Computed values

We ran GLLB-SC on trigonal ZnSiN2 (P3m1) ((0001) plane strained biaxially by +2.4%, remaining dimensions unchanged) and found that its calculated electronic band gap is 1.52 eV.

When monoclinic WHfO5 (Pm) is calculated with DFT (PBE), the calculated electronic band gap is 0.70 eV.

We ran DFT-LDA on monoclinic ordered PdGe0.5Si0.5 (Cm) and found that its calculated electronic band gap is 0.00 eV.

We ran optB88-vdW on Ge2SbInTe5 (P3m1) and found that its calculated electronic band gap is 0.18 eV.

When trigonal ordered Ga0.5Al1.5BN3 (P3m1) is calculated with GW (G0W0@PBE), the calculated electronic band gap is 5.03 eV.

We ran r2SCAN meta-GGA on hexagonal ordered Ge1.5Si1.5N4 (P-6) and found that its calculated electronic band gap is 3.80 eV.

We ran PBE0 on KTlBr2 (P-3m1) and found that its calculated electronic band gap is 4.85 eV.

We ran PBE+D3 on CuI (P3m1) (+2% biaxial strain in the (0001) plane) and found that its calculated electronic band gap is 1.71 eV. As measured, unstrained CuI (F-43m) has a band gap of 2.95 eV (298 K).

We ran rVV10 on Mo4S3Te5 (Cm) (-3.6% uniaxial strain along [010]) and found that its calculated electronic band gap is 0.37 eV.

When hexagonal CuSiN2 (P-6m2) is calculated with DFT-LDA, the calculated electronic band gap is 0.00 eV.

When hexagonal Al3Zr3C5 (P6_3/mmc) (in the unit cell of Ti3Al3C5) is calculated with r2SCAN meta-GGA, the calculated electronic band gap is 0.00 eV. In the lab, unstrained Al3Zr3C5 (P63/mmc) shows a band gap of 0 eV (metallic, no gap).

We ran DFT-LDA on orthorhombic VWZr2O8 (Cmmm) (-1.5% equibiaxial strain in (001)) and found that its calculated electronic band gap is 0.00 eV.